Calculated properties

Crystal  Space group  Case  Functional  Remark  Binding energy to the dislocation (positive if they attract, Fermi level 0.48 eV above the valence band) [eV]  Binding energy to the dislocation (positive if they attract, Fermi level 2.4 eV above the valence band) [eV]
SiC  P63mc  Cl on C's site at the Si core of the basal 90° Shockley partial, 4H polytype, Burgers vector 1/3⟨1-100⟩, line along ⟨11-20⟩, glide plane (0001), core structure: glide set, with the double-period reconstruction, one defect per 12.3 Å of line  r2SCAN  this method missed its lab check in Si  1.51  1.80